Simulation summary

## Si(110):H, reaction H* + H* → H2(g) (recombinative desorption) at two bonded surface atoms (Si-H and Si-H), 1.25 nm² surface cell
transition-state theory on HSE06-D3(BJ)//r²SCAN+rVV10 results
remark: r2SCAN+rVV10 missed its lab check on barriers
log10 of k in 1/s for the activated step at a temperature of 400 °C: -7.2
log10 of k in 1/s for the activated step at a temperature of 600 °C: -2.4
log10 of k in 1/s for the activated step at a temperature of 800 °C: 0.6
log10 of k in 1/s for the activated step at a temperature of 1000 °C: 2.6

## amorphous SiO₂ (4.1 OH/nm²), etch step (*O)2SiF2 + HF(g) + HF(g) → (*O)SiF3 + *OH + HF(g) (HF breaking the Si-O back bond, with a second HF as the proton's relay; once the site has reacted with 1 HF), starting geometry around one Si atom: Si-F bonds of 1.57 and 1.58 Å, Si-O bonds of 1.59 and 1.61 Å, in a cell of 1.45 nm²
transition-state theory on r²SCAN+rVV10 results
remark: this method missed its lab check on barriers; one patch of a glass that a learned potential made; one site of one small amorphous model; the surface is metastable, as it has a lower form
log10 of the rate coefficient in s⁻¹ for crossing the activation barrier from the adsorbed state, 25 °C: -7.1
log10 of the rate coefficient in s⁻¹ for crossing the activation barrier from the adsorbed state, 250 °C: 0.7
log10 of the rate coefficient in s⁻¹ for crossing the activation barrier from the adsorbed state, 600 °C: 4.8